Simulation summary

Task: estimate the r²SCAN + Landauer transport result for oxygen incorporated interstitially at a Σ = 5 symmetric tilt boundary ((310) boundary plane, [001] rotation axis) in NiAl with the CsCl structure (1.29 solute atoms per nm²) (remark: this method missed its lab check on pure metals' clean boundaries).
Answer: solute-induced increase in specific grain boundary resistance 0.080 fΩ m², resistance-area product 0.655 fΩ m², mean reflection coefficient for electrons 39.6 % and Landauer–Büttiker conductance per unit area 0.6046 ×10¹⁵ S/m²

Q: What does transition-state theory on r²SCAN+rVV10 give for the reaction [C2H3O2]* + Mo(C6H6)2 → [C2H3O2]Mo(C6H6)* + C6H6 at a full inhibitor layer of acetic acid (bound by AcOH → C2H3O2* + ½ H2; 7.4 per nm²), less one molecule per cell, on bare W(110) (1.48 nm² cell, gas at 10 Pa) (remark: not checked against measurements; a lower path may exist; a structure isn't fully relaxed; from a constrained structure, not a true saddle; the top may be a constrained point on the way into the layer; the true top may be higher; with estimated vibrations)?
A: The log10 of the probability of reaction per gas-surface collision at 250 °C is -28.2.

Q: What does r2SCAN give for a Zn atom (bonded to 4 O; 3.54 Å from the defect) at an O vacancy holding one H (charge +1; as H on metal; the missing O was bonded to 2 In, 1 Ga and 1 Zn; nearest metals Zn at 2.1 Å, Ga at 2.2 Å, In at 2.6 Å, In at 2.7 Å and Ga at 3.3 Å) in underdense amorphous InGaZnO₄ of density 4.75 g/cm³ (remark: not checked against measurements; a learned potential made the glass; without the cell's charged background, about 0.2 eV higher per unit of positive charge; with the core hole its sign may differ)?
A: The Zn 1s binding energy shift without final-state effects, relative to the Zn average in the defect-free film is -0.10 eV and the initial-state contribution to the Zn 1s binding energy shift, referenced to the same atom with no defect present is -0.16 eV.

Q: What does RPBE + defect scattering theory give for a substitutional titanium impurity (TiMo) in Mo (space group Im3̄m, No. 229)?
A: The dilute-limit defect resistivity per at.% is 0.700 μΩ cm per at.%.

Task: estimate the transition-state theory on ωB97M-V//r²SCAN+rVV10 result for the reaction O-H* + SiH2(NEt2)2 → O-SiH2(NEt2)* + HNEt2 (SiH2(NEt2)2 = bis(diethylamino)silane) on methylated a-SiO₂ slab modeling SiOCH, bearing 2.8 Si-CH₃ groups and 1.4 OH groups per nm² (1.45 nm² cell, gas at 10 Pa) (remark: r2SCAN+rVV10 missed its lab check on sticking probabilities; a higher saddle may lie on the way; one patch of a glass that a learned potential made; the slab may have a lower form).
Answer: Arrhenius activation energy for reaction from the adsorbed state (250 °C) 0.46 eV, log10[k(250 °C)/s⁻¹] for the adsorbed precursor state reacting 7.6, log10 of the rate constant of the reverse reaction in s⁻¹ at 250 °C 6.8 and log10 of the probability of reaction per gas-surface collision at 250 °C -2.6

Task: estimate the PBEsol + dilute-defect thermodynamics with r²SCAN vibrations result for an aluminum vacancy defect (Va_Al) in Al₃V (space group I4/mmm, No. 139) (site of multiplicity 4 and symmetry -4m2, D022 structure) (remark: the same calculation in r2SCAN missed its lab check on diffusion in compounds).
Answer: log10 of the equilibrium defect concentration per lattice site at 400 °C in the stoichiometric crystal -14.4, log10 of the equilibrium defect concentration per lattice site at 400 °C with 0.2 at.% excess Al -16.5 and log10 of the equilibrium defect concentration per lattice site at 400 °C with 0.2 at.% excess V -12.8

Task: estimate the r2SCAN result for cleavage through a sheet of interstitial Li in the (10-10) plane of AlN (space group P6₃mc, No. 186) (wurtzite structure, 1.62 Li per nm² or 1 per 4 primitive cells of the plane, neutral cell, cut between atomic planes 1.79 Å apart, with Al and N outermost on both sides) (remark: on a k-mesh that may miss the band edges).
Answer: calculated band gap at a rigid opening of 0.25 Å 0.00 eV, calculated band gap at a rigid opening of 0.45 Å 0.00 eV, calculated band gap at a rigid opening of 0.65 Å 0.00 eV, calculated band gap at a rigid opening of 0.9 Å 0.00 eV, calculated band gap at a rigid opening of 1.4 Å 0.00 eV and calculated band gap at a rigid opening of 2.2 Å 0.00 eV

Task: estimate the ωB97X-D3(BJ) result for gaseous Ir(C5Me5)(CO)2⁺ (doublet, cation of: dicarbonyl(pentamethylcyclopentadienyl)iridium).
Answer: charge on the Ir atom from Hirshfeld population analysis (HPA) 0.18 e, Hirshfeld charge on the pentamethylcyclopentadienyl ligand 0.60 e, Hirshfeld fragment charge of each CO ligand 0.11 e, Hirshfeld spin population on the Ir atom 0.41, Hirshfeld spin population on the pentamethylcyclopentadienyl ligand 0.36 and Hirshfeld spin density on each carbonyl ligand 0.11